Computed values

DFT-HSE06 gives a complex of a Sr atom occupying a Hf lattice site and a Ca atom occupying a Hf lattice site (SrHf–CaHf) in monoclinic HfO₂ (remark: the host may rearrange around Ca_Hf–Sr_Hf(0); the host may rearrange around Ca_Hf(0); the host may rearrange around Sr_Hf(0)) a complex binding energy ((Ca_Hf-Sr_Hf)⁰ formed from Ca_Hf⁰ + Sr_Hf⁰, positive if bound) of 0.61 eV. DFT-r2SCAN predicts that a (001)-oriented surface of Lu₂Si₂O₇ (P4₃2₁2) (a half layer of Lu₂Si₂O₂ termination above O, O, O, O, O, Lu₂Si₂O₂, O, O, O, O, O, Lu₂Si₂O₂, O, O, O, O, O and Lu₂Si₂O₂) has a γ_surf of 1.3 J/m2.